Computed values

| compound | space group | system | functional | remark | substitution energy [eV] |
|---|---|---|---|---|---|
| CrGa2AlO6 | R3, rhombohedral | Sn dopant on a Cr site, site fraction 1/4 | HSE06 | doubtful: it includes the strain energy of another functional's geometry | 4.86 |
| enargite-type Cu3PS4 | - | Pd dopant on a Cu site (site 1 of 2), site fraction 1/12 | r²SCAN | - | 0.87 |
| YCo2SiP | I4mm, tetragonal | Ni dopant on a Co site, site fraction 1/10 | r²SCAN | doubtful: it includes the strain energy of another functional's geometry | -0.34 |
| CuPS3 | P42/mnm, tetragonal | Si dopant on a P site, site fraction 1/8 | HSE06 | - | -0.50 |
| Mg2CrMn3S8 | R-3m, rhombohedral | P dopant on a S site (next to 1 Mg and 3 Mn), site fraction 1/16 | HSE06 | doubtful: it includes the strain energy of another functional's geometry | 1.38 |
| YZnSn | P63/mmc, hexagonal | Bi dopant on a Sn site, site fraction 1/12 | PET-OMAD-S (machine-learned potential) | - | 0.48 |
| Ca6Zn5Ga | C2/m | Cd substituting for Zn (site 2 of 3), 1 in 15 | WC | doubtful: it includes the strain energy of another functional's geometry | -0.42 |
| TiNb3C2P2 | P3m1, trigonal | Se dopant on a P site (next to 3 Nb and 3 Ti), site fraction 1/8 | HSE06 | - | 0.33 |
| hexagonal Ti3Sn | - | Al dopant on a Sn site, site fraction 1/6 | r²SCAN | - | 0.09 |
| Ag2SnBiTe4 | P2/m, monoclinic | Si dopant on a Bi site, site fraction 1/4 | MACE-MPA-0 (machine-learned potential) | - | 1.04 |
| TiSi3TaC5 | P3m1, trigonal | Zr dopant on a Ta site, site fraction 1/4 | BEEF-vdW | doubtful: it includes the strain energy of another functional's geometry | -0.02 |
| CaCu2Si | P63/mmc | Ag substituting for Cu, 1 in 16 | PET-OMat-S (machine-learned potential) | - | 0.47 |
| ZrMoN2 | R-3, rhombohedral | Sc dopant on a Zr site (site 2 of 2), site fraction 1/12 | optB88-vdW | doubtful: it includes the strain energy of another functional's geometry | -0.24 |
| Sc2Se | P63/mmc, hexagonal | S dopant on a Se site, site fraction 1/8 | HSE06 | - | -0.65 |
| BaPtGe3 | I4mm, tetragonal | Ga dopant on a Ge site (5-fold site), site fraction 1/15 | r²SCAN | - | -0.08 |
| TiW7 | P4/mmm, tetragonal | vanadium dopant on a Ti site, site fraction 1/4 | HSE06 | - | -0.15 |
| Ba2Cu3O5 | C2/m | Zn substituting for Cu (4-fold site), 1 in 15 | HSE06 | doubtful: the run may have ended in a false, metastable or unconverged electronic or spin state | -1.44 |
| chalcopyrite ZnSnP2 | I-42d, tetragonal | Mg dopant on a Sn site, site fraction 1/10 | PBEsol | - | 0.77 |
| Sr2AgAuO4 | C2/m, monoclinic | Na dopant on a Sr site, site fraction 1/6 | vdW-DF3-opt2 | doubtful: it includes the strain energy of another functional's geometry | 4.02 |
| InGa6P7 | R3m, rhombohedral | Zn dopant on a Ga site (site 1 of 6), site fraction 1/18 | LDA | doubtful: it includes the strain energy of another functional's geometry | 0.72 |
| Ag3SO4F | P-43m, cubic | Cd dopant on an Ag site, site fraction 1/12 | HSE06 | doubtful: it includes the strain energy of another functional's geometry | -0.29 |
| Sr2Ir4InSb3 | C222, orthorhombic | Sn dopant on a Sb site (4-fold site), site fraction 1/9 | r²SCAN | - | 0.20 |
| W2B | I4/mcm | Re substituting for W, 1 in 16 | SevenNet-l3i5 (machine-learned potential) | - | 0.28 |
| IrBiS | Pca21, orthorhombic | Sn dopant on a Bi site, site fraction 1/8 | PBEsol | - | -0.16 |